First-principles data

formula, symmetry, case, observed, method, conduction band minimum below the vacuum level [eV]
tetragonal ordered Cd₀.₄Hg₀.₄Zn₀.₂Se, "I4̄m2, No. 119", "(100) surface plane, 4.2 Å film", -, r2SCAN+rVV10, 3.97
LiTiSi₂O₆ clinopyroxene, "C2/c, No. 15", "(001) surface plane, 5.0 Å film", -, PBEsol, 4.69
triclinic ScSeS, "P1̄, No. 2", "(100) surface plane, 14.9 Å film", -, SOGGA, 3.76
tetragonal SrSeO₄, "I4₁/a, No. 88", "(001) surface plane, 12.1 Å film", -, HLE17, 4.61
monoclinic BiSb₃Te₆, "Pm, No. 6", "ultrathin sheet, 1 layer", -, r2SCAN+D3(BJ), 4.21
trigonal TaWN₂, "P3m1, No. 156", "(112̄0) surface plane, 7.5 Å film", -, PBEsol, 3.70
rhombohedral Lu₂O₃, "R3̄c, No. 167", "(101̄1) surface plane, 9.2 Å film", Lu2O3 (Ia-3): electron affinity 2 eV, N12, 2.01
orthorhombic CdSe, "Pmmn, No. 59", "(100) surface plane, 10.8 Å film", "CdSe (wurtzite, P63mc): electron affinity 4.95 eV (300 K)", PBEsol, 4.46
MgSnN2, Pna21, "(100) surface, 11.8 Å film", -, LDA, 4.42
rhombohedral ordered Cd₀.₈Zn₀.₂S₀.₂Se₀.₈, "R3m, No. 160", "(112̄0) surface plane, 8.4 Å film", -, r2SCAN, 4.13
cubic KTlCl₂, "Fm3̄m, No. 225", "(110) surface plane, 10.6 Å film", -, PBEsol, 2.00
VSnPt2Se8, C2/m, "sheet, 2 layers", -, HSE06, 4.91